low-density a-InGaZnO$_{4}$ model with ρ = 5.24 g·cm⁻³, Zn atom (bonded to 4 O at 1.88 to 2.07 Å), non-defective cell, melt-quench realization 4 / LAK on r2SCAN geometries (remark: such values missed their lab check; a learned potential made the glass) / C_Q(⁶⁷Zn) -28.8 MHz